Calculations on an O atom (bonded to 1 In and 3 Zn; 2.75 Å from the defect) at an O vacancy (charge +2; the missing O was bonded to 1 Ga and 2 Zn; nearest metals Zn at 2.1 Å, Zn at 2.3 Å, Ga at 2.9 Å, Zn at 3.1 Å and Zn at 3.2 Å) in amorphous oxide with a metal composition of In:Ga:Zn = 1:1:4 with LAK on r2SCAN geometries (remark: such values missed their lab check; a learned potential made the glass) yield a NQCC C_Q for ¹⁷O of -0.87 MHz.
Calculations on the reaction O-InMe2* + MeNH2 → O-InMe(NHMe)* + CH4 (co-reactant's ligand exchange; following O-H* + InMe3 → O-InMe2* + CH4; the grafted In is bonded to one O and one OH of the surface) on α-cristobalite SiO2(101) slab with 4.9 single Si–OH groups per square nanometer of surface (slab area 1.63 nm² per cell) with transition-state theory on HSE06-D3(BJ)//r2SCAN+rVV10 with a CCSD(T) cluster correction (remark: r2SCAN+rVV10 missed its lab check on barriers) yield a base-10 logarithm of the forward reaction rate constant (s⁻¹) from the adsorbed complex at 100 °C of -4.9, a base-10 logarithm of the forward reaction rate constant (s⁻¹) from the adsorbed complex at 200 °C of -1.3, a base-10 logarithm of the forward reaction rate constant (s⁻¹) from the adsorbed complex at 300 °C of 1.1 and a base-10 logarithm of the forward reaction rate constant (s⁻¹) from the adsorbed complex at 400 °C of 2.8.